Calculated properties

According to r2SCAN+SOC, Ba1 Sn1 Sr1 (space group Pnma, No. 62) (remark: The undoped crystal's own electrons and holes change the coefficient by 10 μV/K or more up to 10¹⁹ per cm³ at 600 K and up to 10²⁰ at 900 K, and the second set's often at heavier doping and lower temperature too. Those values, of which some even have their sign reversed, hang on the gap, and on giving electrons and holes the same relaxation time. r2SCAN usually makes a gap too narrow. HSE06 gives these bands a gap of 0.33 eV) has an intrinsic Seebeck coefficient at 300 K with DOS scattering of -316 uV/K, an intrinsic Seebeck coefficient at 600 K with DOS scattering of -134 uV/K and an intrinsic Seebeck coefficient at 900 K with DOS scattering of -76 uV/K.
At the HSE06+SOC level, wurtzite cadmium oxide shows a Seebeck coefficient α at 600 K without doping of -741 uV/K and a Seebeck coefficient α at 900 K without doping of -488 uV/K.